Simulation summary

## amorphous SiO₂ surface model (OH coverage = 4.1 nm⁻²), band of the O-H stretch of hydrogen-bonded OH bonded to Si (the 3rd highest in wavenumber of 3 such; one mode per cell) at the reacting site after the step O-H* + SiMe3(OEt) → O-SiMe2(OEt)* + CH4, simulation cell of 1.5 nm²
DFT-PBEsol results
remark: not checked against measurements; one small patch, and a learned potential made the glass; the product may have lower forms
infrared intensity per cell for polarization perpendicular to the surface: 140 km/mol